{"formula": "cubic Y₂O₃", "case": "Hf–Ge defect pair (HfY–GeY), charge -1, spin 1/2, on the Y site with 6 O at a mean 2.28 Å and the Y site with 6 O at a mean 2.28 Å, about C1 symmetry, nucleus: O with 1 Hf at 2.05 Å and 2 Y at 2.26 to 2.27 Å, 3.18 Å from the atom with the most spin", "xc": "r²SCAN on HSE06 geometries", "remark": "in a test radical the isotropic part was over 25% off the all-electron value", "a_iso(¹⁷O) [MHz]": -13.0, "¹⁷O anisotropic HFCC A_aniso (A∥ = A_iso + 2A_aniso) [MHz]": -2.81}
{"formula": "3-atom Ta cluster on bare β-Si₃N₄(0001)", "case": "minimum-energy configuration found, non-reacted with the surface", "xc": "r²SCAN+rVV10", "remark": "this method missed its lab check; rests on an intact structure that is metastable against reacting with the surface; the surface is metastable, as it has a lower form", "energy per metal atom referenced to the bulk phase of the metal [eV]": 0.63, "mean adsorption energy per atom relative to free atoms (positive = exothermic) [eV]": 7.68}
{"formula": "(001)-oriented tetragonal PbTiO₃ film (P4mm) sandwiched between shorted oxygen-terminated IrO₂(110) electrodes", "case": "11 cation planes thick, ending in PbO, rutile IrO2 strained to fit the film, single domain", "xc": "r²SCAN+rVV10", "remark": "not checked against measurements", "minor principal strain imposed on the electrode to fit the film (positive in tension) [%]": -3.5, "higher principal misfit strain in the electrode fitted to the film (+ tensile, − compressive) [%]": -3.5}
{"formula": "Si(110) with one H atom bonded to every first-layer Si atom", "case": "reaction Si-H* + SiH3(NiPr2) → Si-SiH3* + HNiPr2 (ligand exchange on a hydrogen-ended surface), periodic surface cell, 1.25 nm²", "xc": "transition-state theory on HSE06-D3(BJ)//r²SCAN+rVV10", "remark": "not checked against measurements", "log10[k(100 °C)/s⁻¹], starting from the adsorbed state": -2.7, "log10[k(200 °C)/s⁻¹], starting from the adsorbed state": 0.4, "log10[k(300 °C)/s⁻¹], starting from the adsorbed state": 2.5, "log10[k(400 °C)/s⁻¹], starting from the adsorbed state": 3.9}
{"formula": "Ni(CH3NC(CH3)NCH2) adsorbed on Ni/Si-terminated NiSi(010) (axes b < a < c)", "xc": "rev-vdW-DF2", "Ni–N bond distance in the adsorbate [Å]": 1.91}
{"formula": "β-Ga2O3", "sg": "C2/m", "case": "Li on Ga's site next to Si on Ga's site, charge 0, spin 1/2, on the Ga site with 4 O at a mean 1.84 Å and the Ga site with 4 O at a mean 1.84 Å, about C1 symmetry, nucleus: O with 3 Ga at 1.85 to 1.99 Å, 2.53 Å from the atom with the most spin", "xc": "HSE06", "net p-electron spin within the atom's projector augmented-wave sphere [electrons]": 0.101}
{"formula": "gas-phase oxidative addition TaHCp2 + H2O → TaH2Cp2(OH)", "xc": "ωB97X-D3(BJ)", "remark": "the path may end in a higher isomer of the product", "entropy change of the reaction at 298 K and 1 bar [J/(mol K)]": -167.8, "zero-point vibrational energy contribution to the heat of reaction [kJ mol⁻¹]": 9.2}
{"formula": "α-quartz SiO₂(0001) with a geminal silanol surface concentration of 9.7 × 10¹⁴ cm⁻²", "case": "In atom (bonded to 3 Cl, and to O of the surface) of intact adsorbed InCl3, adsorption density 0.70 nm⁻²", "xc": "r²SCAN ΔSCF on r²SCAN+rVV10 geometries", "remark": "not checked against measurements", "In 3d5/2 chemical shift referenced to the indium atom bonded to 3 Cl in the free InCl₃ molecule [eV]": -1.62, "initial-state term of ΔE_B(In 3d5/2) relative to In attached to 3 Cl in InCl₃ gas [eV]": -0.86, "final-state term of ΔBE(In 3d5/2) vs. gas-phase InCl₃ (reference In bonded to 3 Cl) [eV]": -0.76}
{"formula": "hexagonal La₂O₃(0001) with no adsorbates", "case": "etch step *La + *OH + HBr(g) → *La-Br + H2O(g) (HBr turning OH into H2O; once the site has reacted with 1 HBr), supercell cross-section 1.20 nm²", "xc": "r²SCAN+rVV10", "remark": "not checked against measurements", "reaction energy ΔE_r (free reactants → free products) [eV]": -0.62}
{"formula": "fluorinated monoclinic HfO₂(001) surface with 7.6 bridging F atoms per nm²", "case": "F atom (bonded to B, and to Hf of the surface; one of 2 alike) of intact adsorbed BF3, adsorption density 0.95 nm⁻²", "xc": "PBEsol ΔSCF on r²SCAN+rVV10 geometries", "remark": "not checked against measurements; one of several forms of this termination; the surface is metastable, as it has a lower form", "F 1s binding energy shift relative to F bonded to B in gas-phase BF₃ [eV]": -2.76}
{"formula": "NiSi2", "sg": "Fm-3m", "case": "F trapped at a vacancy of Ni, F next to 2 Si, one Si atom moved from its own site to a site of Ni, including the vacancy's formation, F taken from F2 gas, removed Ni referred to the pure element", "xc": "RPBE on rescaled r²SCAN geometries", "remark": "not checked against measurements", "dissolution energy neglecting zero-point vibrations [eV]": 1.36, "ZPE-corrected solution energy (ZPE from r2SCAN) [eV]": 1.38}
{"formula": "Co interstitial in a-Si₄O₅N₂", "case": "q = +1, cell-to-cell mean", "xc": "DD-PBE0 on r²SCAN geometries", "remark": "not checked against measurements; a learned potential made the glass", "barrier to diffuse 10 Å from its lowest-energy site [eV]": 1.51}
{"formula": "tin-doped tetragonal-phase ZrO₂ (P42/nmc), doping level 6.25% of cation sites", "case": "epitaxially strained to the (001) plane of the polar phase at 0% biaxial strain, in its own lowest-energy orientation, single Zr₃₀Sn₂O₆₄ SQS", "xc": "HSE06 on r²SCAN+rVV10 geometries", "remark": "not checked against measurements", "calculated electronic band gap (counting any defect levels) [eV]": 5.69}
{"formula": "first intermediate species in the mechanism by which NH₂O⁻ splits the Si–Ge linkage of SiH(OH)₂–GeH₃ (a molecular cluster model of SiGe) in water", "case": "3 further explicit waters, etchant at 1 mol/L, associative path; at this point: adduct", "xc": "B3LYP-D4/C-PCM", "Si–Ge(leaving group) distance [Å]": 2.426}
{"formula": "ordered Hf₀.₅Zr₀.₅O₂", "sg": "#7", "case": "vacancy–Si defect pair (VO–SiHf), 2Hf+2Zr-coordinated O site (mean 2.19 Å), net spin polarization 1 μB in the +1 charge state and 0 μB in the 0 charge state, 0 state taken in its metastable configuration", "xc": "HISS", "remark": "one charge is never the lowest (negative U); the host also self-traps holes; such values missed their lab check", "photon energy of vertical emission on hole capture at charge 0, if radiative [eV]": 3.90, "vertical excitation energy from the VBM to the defect level, initial charge state +1 [eV]": 5.80}
{"formula": "monoclinic ZrO₂", "sg": "#14", "case": "vacancy–Ti defect pair (VO–TiZr), charge -1, spin 1/2, on the O site with 3 Zr at a mean 2.09 Å, about C1 symmetry, nucleus: Ti with 6 O at 2.04 to 2.40 Å, part of the defect and with the most spin", "xc": "r²SCAN on HSE06 geometries", "remark": "not checked against measurements", "⁴⁷Ti quadrupolar coupling constant [MHz]": -22.3}
{"formula": "TaSi₂", "sg": "#180", "case": "Fe diffusion via vacancies, Ta sublattice, paired with V_Ta, rich limits at the elemental references or the onset of spontaneous vacancy formation, other compounds not considered", "xc": "optB86b-vdW on r²SCAN geometries", "remark": "the same calculation in r2SCAN missed its lab check; an upper bound; a lower path may be missing; diffusion in real samples may be far faster", "Q with thermal equilibrium vacancies (Ta-rich limit) [eV]": 8.09, "Q with thermal equilibrium vacancies (Si-rich limit) [eV]": 6.73}
{"formula": "[Ga(C₂H₄NO₂)₂(H₂O)₂]⁺(aq) + C₂H₄NO₂⁻(aq) ⇌ [Ga(C₂H₄NO₂)₃](aq) + 2 H₂O", "case": "ligand, in any protonation state: glycinate", "xc": "ωB97M-V/SMD//B3LYP-D4 with no outer waters", "remark": "this method missed its lab check; the method's mean absolute error on like measurements is 9.3 log units", "log stability constant (log₁₀ K) at 25 °C": 17.0, "standard Gibbs free energy change for the reaction at 25 °C [kJ mol⁻¹]": -97.0}
{"formula": "gaseous Pt(OH)(dmap)", "case": "name: (1-dimethylamino-2-propoxo)(hydroxo)platinum", "xc": "ωB97X-D3(BJ)", "Hirshfeld charge of the platinum atom [e]": 0.27, "Hirshfeld (stockholder) charge of coordinated OH [e]": -0.26, "Hirshfeld charge on the 1-dimethylamino-2-propoxo ligand [e]": -0.01}
{"formula": "shorted thin-film capacitor of wurtzite-structured Al₀.₈₆B₀.₁₄N(0001) with N-terminated TaN(111) as top and bottom electrodes", "case": "film thickness 8 cation layers, ordered zigzag chains of the minor cation, B1-TaN constrained to the film's in-plane lattice, one domain", "xc": "PBEsol on r²SCAN+rVV10 geometries", "remark": "not checked against measurements; an electrode reconstructed; an interface reacted", "out-of-plane electric field in the film (negative when opposite to the polarization) [MV/cm]": 3.6}
{"formula": "Ge–Ge bond-breaking reaction of NH₄⁺/HF₂⁻ with Ge(OH)₃-GeH₃, a cluster model for germanium, in water", "case": "3 extra explicit H2O, [preassociated etchant] = 1 M, associative mechanism", "xc": "ωB97M-V/C-PCM//B3LYP-D4", "remark": "this method missed its lab check", "ΔG_PC relative to isolated reactants (T = 25 °C) [kJ mol⁻¹]": -16.3}
{"formula": "pristine Cu(111)", "case": "C atom (bonded to H, O and 2 C; C-O 1.44 Å, C-C 1.51 Å; one of 3 alike) of intact adsorbed Ti(OiPr)4, adsorption density 0.67 nm⁻²", "xc": "PBEsol ΔSCF on r²SCAN+rVV10 geometries", "remark": "not checked against measurements", "core-level C 1s binding-energy shift (relative to C bonded to H, O and 2 C in gaseous Ti(OiPr)4, after adding the adsorbate-free surface's work function) [eV]": -0.50}
{"formula": "bare Ir(111) surface", "case": "band of the rock of CH2 bonded to two C (the lower in wavenumber of 2 such; 2 modes per cell) at the reacting site after the step Ru(EtCp)2 → C14H17Ru* + H* (Ru(EtCp)2 dissociates at a C-H bond of an ethyl's CH3), supercell cross-section 1.0 nm²", "xc": "r²SCAN+rVV10", "remark": "such values missed their lab check in r2SCAN+rVV10; the product may have lower forms", "harmonic wavenumber of the lowest mode in the band [1/cm]": 332, "harmonic vibrational frequency of the band's highest mode [1/cm]": 346}
{"formula": "amorphous InGaZnO4 with 6.9 OH per nm²", "case": "band of the scissor of SiH2 bonded to N and O (mixed with the C-C stretch of CH3 bonded to C; one mode per cell) at the reacting site before the step O-SiH2(NEt2)* + H2O → O-SiH2(OH)* + HNEt2 (earlier: SiH2(NEt2)2 binds at O-H and loses NEt2 as HNEt2), 1.2 nm² cell", "xc": "r²SCAN+rVV10", "remark": "one small patch, and a learned potential made the glass", "portion of the band attributable to the stated motion [%]": 17}